Simulation summary

Task: estimate the GGA-PBEsol result for Ca2Ag3AuGe2S8 (P2) (remark: doubtful: the cell and its end members may not have kept one structure).
Answer: enthalpy of mixing ΔH_mix from the I222 end members CaAg2GeS4 and CaAu2GeS4 4.253 meV atom⁻¹